Simulation summary

We ran WC on Ca6HfS8 in Fm-3m (remark: doubtful: it includes the strain energy of another functional's geometry) and found that its enthalpy of formation is -2.23 eV atom⁻¹.
When BaNi2Ge2O8 in P-3 is calculated with PBE+U, the enthalpy of formation is -1.82 eV atom⁻¹.
When Y2ScCu9 in R-3m is calculated with r2SCAN, the enthalpy of formation is -0.16 eV atom⁻¹.
We ran rMS-RPBEl on Hf3Zr2C4N in R3m (remark: doubtful: it includes the strain energy of another functional's geometry) and found that its enthalpy of formation is -1.14 eV atom⁻¹.
We ran PET-OMat-S (machine-learned potential) on Ti2Au2AlTl in P-4m2 and found that its enthalpy of formation is -0.25 eV atom⁻¹.
When Al2SnTe in I-42d is calculated with r2SCAN, the enthalpy of formation is -0.16 eV atom⁻¹.
We ran PBEsol on Ba4C2N4Br2ICl in P1 and found that its enthalpy of formation is -1.53 eV atom⁻¹.
We ran PBEsol on Ba2MgP2 in Cmc21 and found that its enthalpy of formation is -1.02 eV atom⁻¹.
We ran PBEsol on Sr3NbN3 in Cmcm and found that its enthalpy of formation is -0.99 eV atom⁻¹.
When Zn2Hf2GeO8 in C2/m is calculated with LDA, the enthalpy of formation is -2.70 eV atom⁻¹.
We ran PBEsol on CoRuNi2 in Pm and found that its enthalpy of formation is 0.10 eV atom⁻¹.
We ran RPA@r²SCAN on ordered Ti0.5Hf0.5N in R-3m (remark: doubtful: it includes the strain energy of another functional's geometry) and found that its enthalpy of formation is -1.76 eV atom⁻¹.
When Ca4SbSe2Cl in I4/mmm is calculated with r2SCAN, the enthalpy of formation is -2.02 eV atom⁻¹.
When C8H6Te2 in P21/c is calculated with optB88-vdW (remark: doubtful: it includes the strain energy of another functional's geometry), the enthalpy of formation is 0.19 eV atom⁻¹.
We ran SCAN on Nb2MoO8 in Cmm2 (remark: doubtful: it includes the strain energy of another functional's geometry) and found that its enthalpy of formation is -2.64 eV atom⁻¹.
When Ti2CoAl3 in R-3m is calculated with RPA@r²SCAN, the enthalpy of formation is -0.41 eV atom⁻¹.
When Zr3C in P6322 is calculated with LDA (remark: doubtful: it includes the strain energy of another functional's geometry), the enthalpy of formation is -0.38 eV atom⁻¹.
We ran PBEsol on InAl5NSb5 in P3m1 and found that its enthalpy of formation is 0.01 eV atom⁻¹.
We ran r2SCAN on ZrTi3Pd4In2Sb2 in C2 and found that its enthalpy of formation is -0.66 eV atom⁻¹.
When La4GeAsSe2 in Imma (Imma order with 46% unlike pairs) is calculated with SevenNet-0 (machine-learned potential), the enthalpy of formation is -1.66 eV atom⁻¹.
We ran PBEsol on Co4PtFe in Pmm2 and found that its enthalpy of formation is -0.02 eV atom⁻¹.
We ran PBEsol on Pt2SiGe2 in R3m and found that its enthalpy of formation is 0.10 eV atom⁻¹.
We ran PBEsol on W2PtAl3 in R-3m and found that its enthalpy of formation is -0.29 eV atom⁻¹.
When Sr2In6Cd in P-3m1 is calculated with HSE06, the enthalpy of formation is -0.36 eV atom⁻¹.